Simulation summary

Formula	System	Method	Remark	Increase in s-electron count within the atomic sphere relative to the same atom without the defect
amorphous InGaZnO4 of low density (5.24 g/cm³)	Zn atom (with a share of the trapped electrons; neighbours O at 1.92, 1.93 and 2.37 Å; nearest metal Ga at 2.41 Å; 1.9 Å from the defect) at an O vacancy (charge 0; the missing O was bonded to 2 Ga and 1 Zn; nearest metals Ga at 1.7 Å, Ga at 1.8 Å, Zn at 1.9 Å, Zn at 2.9 Å and Zn at 3.6 Å)	r2SCAN meta-GGA	a learned potential made the glass	0.06
amorphous oxide with a metal composition of In:Ga:Zn = 1:2:1	In atom (with a share of the trapped electrons; neighbours O at 2.10, 2.30, 2.37 and 2.59 Å; nearest metal In at 2.76 Å; 1.81 Å from the defect) at an O vacancy (charge 0; the missing O was bonded to 3 In; nearest metals In at 1.8 Å, In at 2.0 Å, In at 2.6 Å, Ga at 3.4 Å and Ga at 4.0 Å)	r2SCAN meta-GGA	a learned potential made the glass; includes a lasting rearrangement of the glass	0.20
amorphous In-Ga-Zn oxide (In:Ga:Zn = 4:1:1)	Zn atom (with a share of the trapped electrons; neighbours O at 1.93, 1.94 and 2.15 Å; nearest metal In at 2.64 Å; 1.76 Å from the defect) at an O vacancy holding one H (charge -1; as H on metal; the missing O was bonded to 2 In, 1 Ga and 1 Zn; nearest metals Zn at 1.8 Å, In at 1.8 Å, Zn at 2.5 Å, In at 2.7 Å and In at 3.5 Å)	r2SCAN meta-GGA	a learned potential made the glass; it may ionize in a larger cell; metals trap two of the electrons, and in HSE06 such forms are almost never as stable as charge +1	0.05
amorphous In-Ga-Zn oxide (In:Ga:Zn = 1:3:2)	Ga atom (with a share of the trapped electrons; neighbours O at 1.85, 1.89 and 1.97 Å; nearest metal In at 2.64 Å; 1.71 Å from the defect) at an O vacancy (charge 0; the missing O was bonded to 3 In and 1 Ga; nearest metals Ga at 1.7 Å, In at 2.2 Å, In at 2.5 Å, In at 2.6 Å and Zn at 3.1 Å)	r2SCAN meta-GGA	a learned potential made the glass	0.10